Compound; System; Functional; Remark; log₁₀ of the uptake-rate ratio of TiN(100) to Al2O3 at 150 °C
bare TiN(100) versus amorphous Al2O3 with 7.2 OH per nm²; "initial uptake of bis(ethylbenzene)molybdenum after the inhibitor bis(dimethylamino)dimethylsilane (100 Pa; a full layer wherever it stays), precursor at 10 Pa"; transition-state theory on optB88-vdW//r2SCAN+rVV10 (no better than guessing on published processes); "r2SCAN+rVV10 missed its lab check on sticking probabilities; first steps on ideal surfaces, not a film's selectivity; one patch of a glass that a learned potential made; the slab has a lower form; this approach missed its lab check on selectivity; uptake on TiN(100) is rough"; 8.2